Simulation summary

## FeCo3S8 (space group R-3, #148)
DFT (PBEsol) results
formation energy: -0.56 eV/atom